Simulation summary

Crystal, Space group, Case, Method, Result
Ti2Mn2CoS8, "C2/m, No. 12", -, r2SCAN meta-GGA, elongation of the equilibrium morphology 1.15; Wulff shape flatness 1.42; Wulff area fraction of the main facet family 40 %; weighted surface energy γ̄ (Wulff shape) 0.40 J m⁻²; ΔEf (5 nm particle) -1.022 eV atom⁻¹; sphericity of the Wulff shape 0.87
AuAgO2, "P2_1/c, No. 14", (111) face, r2SCAN meta-GGA, specific surface energy 1.0 J m⁻²